[binary-encounter-Bethe (BEB) theory on Hartree-Fock orbitals with an ωB97M-V threshold] gaseous InMe(hfac), name: (hexafluoroacetylacetonato)(methyl)indium (remark: not checked against measurements): total cross section for ionization by electron impact at 50 eV = 17.5 Å², total cross section for ionization by electron impact at 70 eV = 20.3 Å², total cross section for ionization by electron impact at 100 eV = 21.3 Å², total cross section for ionization by electron impact at 200 eV = 19.0 Å², total cross section for ionization by electron impact at 500 eV = 12.3 Å², total cross section for ionization by electron impact at 1000 eV = 7.81 Å²
[r2SCAN+rVV10] a free-standing (100) film of 6 cation layers cut from monoclinic (P21/c) HfO2, with 2 NH3 taken up on each face per 27 Å² cell (remark: the same calculation in HSE06 missed its lab check; sensitive to the arrangement of H; the k-mesh can miss a band edge): IE from the bulk valence band edge (two-face mean) = 4.44 eV
[CCSD(T)//PBE0-D3(BJ)] gas-phase reaction BiH2(OtBu) → BiH + tBuOH (remark: not checked against measurements; spin-orbit coupling is treated only roughly): ΔrH(298 K) = -4.9 kJ mol⁻¹
[rev-vdW-DF2] dissociation of adsorbed SiH2F2 into adsorbed SiH2F and F on Ir(211) (remark: not checked against measurements; a pose with a barely broken bond is lower): reaction energy at infinite separation of the adsorbed species = -0.09 eV
[PBE0-D3(BJ)//ωB97X-D3(BJ)] vapor-phase elimination of atomic Cl from BCl2 to give BCl (remark: not checked against measurements): D_0 = 3.77 eV
[B2GP-PLYP-D3(BJ)//ωB97X-D3(BJ)] production of OH⁻ plus V(OH)3 by dissociative attachment of a free electron to vapor-phase V(OH)4 (remark: not checked against measurements): 0 K thermochemical threshold energy = 2.27 eV
[ωB97M-V//ωB97X-D3(BJ)] gas-phase dissociation ZnMe(SMe)⁻ → ZnMe⁻ + SMe (remark: not checked against measurements; the ion is at best metastable): dissociation energy at 0 K = 2.56 eV
[rev-vdW-DF2] atomic N adsorbed on Al-terminated θ-CuAl2(001): Bader charge on the adsorbate (net) = -2.30 e, adsorption-induced work function change at a coverage of one adsorbate per 1.46 nm² = 0.11 eV, highest-frequency harmonic mode of the adsorbate = 601 1/cm
[PBEsol + a Boltzmann size-effect model] Co2YSi2 (I4/mmm, tetragonal), averaged over orientations, single crystal with fully diffuse surfaces (remark: not checked against measurements; its bulk resistivity comes from a calculation that missed its lab check): line resistivity at 295 K (5 nm CD, aspect ratio 1) = 43.8 μΩ·cm, line resistivity at 295 K (10 nm CD, aspect ratio 1) = 29.2 μΩ·cm, line resistivity at 295 K (20 nm CD, aspect ratio 1) = 21.7 μΩ·cm, line resistivity at 295 K (50 nm CD, aspect ratio 1) = 17.3 μΩ·cm
[r2SCAN+rVV10] half-monolayer (2×1) phase of O in triply coordinated sites on Mo(110), surface Mo atom (bonded to O and 10 Mo, and to N of the adsorbate; 1.1 Å below the adsorbate-free surface's top heavy atom; one of 2 alike) beside reacted HfCp(NMe2)3 (split into C9H17HfN2 (on Mo and O) and C2H6N (on Mo)), coverage 0.89 per nm² (remark: other products may be lower): length of the Mo–O bond = 2.05 Å, shortest Mo–Mo bond length = 2.59 Å, longest Mo–Mo bond length = 3.24 Å, Mo–N bond length to the adsorbate = 2.15 Å
[RPBE//rev-vdW-DF2] the reaction Al(CH3CH(CH2)CH3)(Cp)* → Al(Cp)* + CH3CH(CH2)CH3* on Al/Sc-terminated Al3Sc(111): activation energy (Ea) relative to the adsorbed reactant state = 0.69 eV
[HSE06 on r2SCAN geometries] amorphous In-Ga-Zn-O (In:Ga:Zn = 2:1:2), Zn atom (bonded to 3 O; to 4 O without the defect; 2.66 Å from the defect) at an O vacancy (charge +2; the missing O was bonded to 1 In and 3 Zn; nearest metals Zn at 1.8 Å, Zn at 2.7 Å, In at 3.1 Å, Zn at 3.5 Å and Ga at 3.6 Å) (remark: such values missed their lab check; a learned potential made the glass; includes a lasting rearrangement of the glass): electric quadrupole interaction constant C_Q(⁶⁷Zn) = 48.5 MHz
[HSE06 ΔSCF on r2SCAN+rVV10 geometries] hydroxylated (0001) slab of wurtzite ZnO (bridging OH: 5.6 nm⁻²), Cl atom (bonded to Zn of the surface; accepting an H bond from O) of reacted SiCl4 (split into Cl3Si (on O) and Cl (on Zn)), coverage 0.92 per nm² (remark: not checked against measurements; the slab has an unscreened polarization field; other products may be lower): ΔBE(Cl 2p3/2) vs. Cl bonded to Si in SiCl4(g) = -5.51 eV
[harmonic transition-state theory on r2SCAN+rVV10//rev-vdW-DF2] the reaction Ru(dmbd)* → Ru* + dmbd* on Ru(10-15), dmbd: 2,3-dimethylbutadiene (remark: the same calculation in rev-vdW-DF2 missed its lab check on barriers): log10(kf/s⁻¹) at 200 °C = 8.1, log10(kf/s⁻¹) at 300 °C = 9.0, log10(kf/s⁻¹) at 400 °C = 9.5, log10 of the site-normalized backward rate constant in s⁻¹ at unit coverages, 300 °C = 7.5
[ωB97X-V] gaseous RuH(OH)F4 (remark: spin-contaminated; a species has a lower, rearranged form): μ_tot = 2.21 D
[RPBE] Σ11 (113)[1-10] symmetric tilt grain boundary in rock-salt HfN (remark: not checked against measurements): σGB (grain boundary energy) = 1.394 J/m²
[HSE] zincblende aluminum arsenide (F-43m, cubic), missing arsenic atom next to a carbon dopant on an arsenic site (VAs–CAs), in its lowest form at each charge (remark: not checked against measurements): (2+/0) defect level above the top of the valence band = 0.62 eV, linear pressure coefficient of ε(+2/0) − E_VBM = -90 meV/GPa, shift per unit pressure of the (+2/0) trap depth measured from the conduction band edge, EC − ET = 68 meV/GPa
[r²SCAN] amorphous form of InGaZnO4, Ga atom (bonded to 4 O; to 5 O without the defect; 2.49 Å from the defect) at an O vacancy holding two H (charge +2; as one H on metal and a hydroxyl; the missing O was bonded to 2 Ga and 1 Zn; nearest metals Ga at 2.0 Å, Zn at 2.1 Å, Ga at 2.5 Å, Ga at 3.1 Å and In at 3.4 Å) (remark: not checked against measurements; a learned potential made the glass; without the cell's charged background, about 0.2 eV higher per unit of positive charge; with the core hole its sign may differ): Ga 1s BE shift (initial state only) vs. mean Ga BE of the defect-free film = 0.54 eV, initial-state Ga 1s core-level binding energy shift relative to the same atom in the defect-free structure = 0.38 eV
[r2SCAN+rVV10] OH/H-terminated Ge(100)-(2×1) (one of each per dimer, all OH on the same side of the dimer row), band of the antisymmetric C-H stretch of CH2 bonded to C and N (2 modes per cell) at the reacting site after the step O-H* + Hf(NEtMe)4 → O-Hf(NEtMe)3* + HNEtMe, 1.3 nm² cell (remark: not checked against measurements; this method's intensities are noisy on Si and Ge, and weak ones by twofold or more; the product may have lower forms): out-of-plane IR intensity per cell = 23 km/mol
[DD-r2SCAN] 4H-silicon carbide, magnesium dopant on a silicon site (MgSi), on the quasi-cubic site of Si, net spin 2 μB at charge 0 and 1 μB at charge -1 (remark: the carrier changes its orbital on the way; such barriers missed their lab check, and real ones can be far lower): Marcus activation energy for hole capture by the defect in charge state -1 = 0.19 eV
[scalar-relativistic LDA] neutral F atom interacting with a neutral Pb atom in vacuum, lowest electronic state found, spin-unrestricted (remark: unlike r2SCAN's): net unpaired electron count at an internuclear distance of 0.35 Å = 3, net unpaired electron count at an internuclear distance of 0.6 Å = 1, net unpaired electron count at an internuclear distance of 0.9 Å = 1
[ωB97M-V//r2SCAN+rVV10] α-quartz SiO2(10-10) with 7.6 vicinal silanols per nm², etch step (*O)3SiF + HF(g) + H2O(g) → (*O)2SiF2 + *OH + H2O(g) (HF breaking the Si-O back bond, with H2O as the proton's relay), 1.31 nm² cell (remark: not checked against measurements; a better way to the gas may need less; the reference surface relaxed to a lower form): desorption energy of the volatile product = 0.48 eV
[PBE0-D3(BJ)] gas-phase reaction In(NEt2) → In(NHEt) + C2H4 (remark: not checked against measurements): ΔrH(298 K) = 96.6 kJ mol⁻¹, entropy of reaction at 298 K and 1 bar = 172 J/(mol K)
[HSE] substitutional F at the O site in a-InGaZnO with In:Ga:Zn = 2:1:3, at an O site originally bonded to Zn at 1.98 Å, Zn at 2.02 Å, In at 2.07 Å, In at 2.23 Å, Fermi level at the conduction band minimum, against ½F2 and ½O2 (remark: a learned potential made the glass; not checked against measurements; one site in one model; includes a lasting rearrangement of the glass): energy required to form the defect in charge state -1 = 1.88 eV
[rev-vdW-DF2//r2SCAN+rVV10] LaCl3(10-10) surface, reaction La(CH3)3* → La vacancy + La(CH3)3(g) at a top La atom (originally bonded to 8 Cl), 1.96 nm² cell (remark: not checked against measurements): energy to desorb the etch product = 3.48 eV
[r2SCAN on r2SCAN+rVV10 geometries] porous methylated silica glass (SiCOH) containing two CH3 groups per three Si (modeled by Si27C18O45H54), reaction Si-CH3 + H2 → Si-H + CH4 of one molecule with one Si-CH3 bond, at one 1.84 Å bond picked as typical, with the attacked Si bonded to 3 O and 1 C, and the leaving C to 3 H and 1 Si at angles of 111°, 111° and 112° to the bond (remark: barely checked against measurements; the glass is a bond-switching model; other bonds change too; probably about 0.2 eV too low, to judge by coupled cluster on molecules): ΔE‡ (relative to the separated gas molecule and glass) = 3.00 eV, activation energy relative to the molecule's lowest-energy state next to the bond = 3.00 eV
[ωB97M-V//ωB97X-D3(BJ)] gaseous Te(OH)⁺, triplet, cation of: hydroxotellurium (remark: the singlet is spin-contaminated, so the true gap is probably about twice this): singlet–triplet electronic energy gap (ES − ET) = 0.27 eV
[r2SCAN+rVV10] halite-type Ga0.75Sc0.25N with boron replacing 4.17% of the host cations, stress-free, one quasi-random Ga34Sc12B2N48 cell: effective coordination number of N = 5.0, mean bond length of nitrogen atoms = 2.042 Å
[r²SCAN] an O vacancy holding one H in amorphous In-Ga-Zn oxide (In:Ga:Zn = 2:1:1) (remark: a learned potential made the glass; not checked against measurements; leaves out levels buried in the valence band; some of its traps are shallow in r2SCAN, and may ionise in a larger cell): standard deviation over sites of the occupied Kohn-Sham defect level, charge -1 = 0.28 eV
[ωB97M-V/C-PCM//B3LYP-D4] CH3C(O)OOH + SiH2F2 → CH3COOH + SiHF2(OH) (in water), undissociated molecules at 1 mol/L in pure water, no explicit solvent (remark: checked against only a few measurements): change in Gibbs energy on reaction at 25 °C = -453.1 kJ mol⁻¹
[CCSD(T)//ωB97X-D3(BJ)] gas-phase reaction e + CCl2BrI → CClBrI + Cl⁺ + 2e: 0 K thermochemical threshold energy = 15.76 eV
[rev-vdW-DF2] single substitutional P impurity in the surface plane of Cu(100): P z-coordinate relative to the top atoms of the clean slab (positive towards vacuum) = 0.00 Å, deviation of the phosphorus atom from the regular lattice position = 0.01 Å, nearest P–Cu separation = 2.50 Å, Bader net atomic charge Q(P) = -0.47 e, largest shift in a host atom's position = 0.08 Å